Calculated properties

Formula	Case	Method	Remark	Maximum coverage before sites run out or added molecules gain over 1.1 eV less than the first [molecules per nm²]
amorphous HfO2 with 6.7 OH per nm²	inhibitor layer of (3-aminopropyl)triethoxysilane (bound by APTES + H* → SiC7H18NO2* + C2H6O), 1.19 nm² cell	r2SCAN+rVV10	this method missed its lab check on layers' densities and losses; one patch of a glass that a learned potential made	1.7